orthorhombic PtNiSi2 (platinum nickel silicide) in #31, (100) face, 7.0 Å thick / SevenNet-0 (machine-learned potential) / surface formation energy: 1.04 J m-2
orthorhombic CrB4 (chromium boride) in #71, (110) face, 4.9 Å thick / LDA (remark: doubtful: it includes the strain energy of another functional's geometry) / surface formation energy: 2.86 J m-2
monoclinic CuInTe2 (copper indium telluride) in #12, (010) face, 6.2 Å thick / PET-OMAD-S (machine-learned potential) / surface formation energy: 0.45 J m-2
orthorhombic PdNiSi2 (palladium nickel silicide) in #31, (100) face, 10.1 Å thick / PBE / surface formation energy: 1.47 J m-2
cinnabar HgTe, (10-10) face, 13.7 Å thick / PBE / surface formation energy: 0.14 J m-2
Ba2N in R-3m, (11-20) surface, 7.9 Å film / LDA / surface formation energy: 0.57 J m-2
SiO2 in Pna21, (010) surface, 10.6 Å film / PBE (remark: doubtful: it includes the strain energy of another functional's geometry) / surface formation energy: 1.92 J m-2; vs observed: SiO2 (phase not stated): mean surface energy = 0.2577 J/m² (powder, filler surface in air, sum of dispersion and polar components, gravimetric wetting measurement)
orthorhombic AlNbO4 (aluminum niobium oxide) in #30, (010) face, 4.6 Å thick / MACE-MPA-0+D3(BJ) (machine-learned potential) / surface formation energy: 1.22 J m-2
trigonal MgZn2O3 (magnesium zinc oxide) in #156, (11-20) face, 8.0 Å thick / PET-OMAD-S (machine-learned potential) / surface formation energy: 1.17 J m-2
orthorhombic intermetallic PtCu3 in #47, (110) face, 8.7 Å thick / PBE / surface formation energy: 1.35 J m-2
β-Ga2Se3, (010) face, 11.7 Å thick / LDA (remark: doubtful: it includes the strain energy of another functional's geometry) / surface formation energy: 0.51 J m-2
orthorhombic intermetallic TiMoCu2 in #31, (100) face, 6.6 Å thick / PBE / surface formation energy: 1.73 J m-2